Simulation summary

| formula | symmetry | functional | result |
|---|---|---|---|
| orthorhombic Zr6Fe2Zn | Immm | r2SCAN | nearest-neighbour spacing d(Fe–Fe) 2.34 Å; shortest Zr–Fe distance 2.53 Å; shortest Zr–Zn distance 2.84 Å |
| Au9Zn4 | I4/m | r2SCAN | shortest Au–Zn distance 2.69 Å |
| orthorhombic SrInAlS4 | Cmcm | r2SCAN+rVV10 | shortest Al–S distance 2.25 Å; shortest In–S distance 2.46 Å; shortest Sr–S distance 2.94 Å |
| Na2CePrS4 | P2/m | r2SCAN | shortest Ce–S distance 2.87 Å; shortest Pr–S distance 2.87 Å; shortest Na–S distance 2.97 Å |
| monoclinic Fe2VSe4 | Cm | r2SCAN | shortest Fe–Se distance 2.41 Å; shortest V–Se distance 2.47 Å |
| tetragonal YRh4Sn6 | I-42m | r2SCAN | shortest Rh–Sn distance 2.58 Å; shortest Y–Rh distance 3.17 Å |
| tetragonal Sr2BeGe2O7 | P-421m | r2SCAN | shortest Be–O distance 1.67 Å; shortest Ge–O distance 1.72 Å; shortest Sr–O distance 2.46 Å |
| cubic LaReCdH6 | F-43m | r2SCAN | shortest Re–H distance 1.76 Å; shortest Cd–H distance 2.57 Å; shortest La–H distance 2.57 Å |